crystal, symmetry, system, method, remark, result
ZrPd2O6, P-31m, "Ir substituting for Pd, 1 in 6", DD-r2SCANH, -, total magnetization of the cell 1 μB
Rh-Cu compound RhCu8, "I4/mmm, #139", -, PET-MAD-S 1.6 (machine-learned potential), -, volume 11.8 Å³ per atom
Pt-Sn compound Pt3Sn, "P63/mmc, #194", "(0001) facet, 9.2 Å slab", MS-PBEl, -, work function Φ 5.11 eV
hafnium tantalum niobium carbide (Hf3Ta2NbC6), "P3m1, #156", -, rev-vdW-DF2, -, DOS within ~0.4 eV of E_F 0.252 states/eV per atom
magnesium nickel hydride (MgNi2H3), "Cmce, #64", "(110) facet, 4.0 Å slab", HSE06, doubtful: it includes the strain energy of another functional's geometry, surface energy γ 0.93 J m⁻²
NbSn3S7Se, "P3m1, #156", "In_{Sn} center (site 3 of 3), 1/9 substitution", rVV10, -, substitution energy E_sub 0.53 eV
L12 Ni3Ge, -, "Ga_{Ge} center, 12.5% Ga doping", r2SCAN, -, cell parameter a 3.535 Å; mean distance between the dopant and its 12 nearest neighbours 2.505 Å; per-atom volume change ΔV/V_0 0.028 %
Nb-V-Pt compound NbV4Pt5, "P4/mmm, #123", -, r2SCAN+SOC, -, DOS within ~0.2 eV of E_F 0.616 states/eV per atom
Pt2ZnGe2, -, "(11-20) film, about 9 Å thick (on the ordered crystal's own axes)", PBEsol, -, DOS within ~0.2 eV of E_F 0.301 states/eV per atom
NdNi2P2, I4/mmm, "Ca substituting for Nd, 1 in 5", PBEsol, -, spin polarisation in the vicinity of the Fermi level 65.36 %; total magnetization of the cell 12.4 μB; largest single-site spin moment (m_max) 3.069 μB
As5P3, "P1, #1", -, rVV10, -, ΔE_f 0.05 eV/atom
ScHfIrCo, F-43m, "(110) surface, 6.7 Å film", HSE06, doubtful: it includes the strain energy of another functional's geometry, surface energy γ 2.10 J m⁻²
magnesium cadmium zinc selenide (MgCdZnSe3), "Imm2, #44", -, PBEsol, -, lowest optical phonon frequency at Γ (imaginary shown as negative) 44.94 cm⁻¹
Sr2Ag2NiO2Se2, "I4/mmm, #139", "V_{Ag}⁰ center, 36-atom supercell", BEEF-vdW, doubtful, total magnetization of the cell 1.893 μB; largest single-site spin moment (m_max) 0.404 μB
Ti-Ta-Nb compound TiTa6Nb2, "P-3m1, #164", "(11-20) facet, 6.9 Å slab", HSEsol, -, work function Φ 4.99 eV
ordered FeIr2Ga0.5Al0.5, "P4/mmm, #123", "Fe_{Al}⁰ center, 32-atom supercell", r2SCAN, -, DOS within ~0.4 eV of E_F 0.507 states/eV per atom; spin polarisation in the vicinity of the Fermi level -54.89 %; total magnetization of the cell 40.37 μB; largest single-site spin moment (m_max) 3.438 μB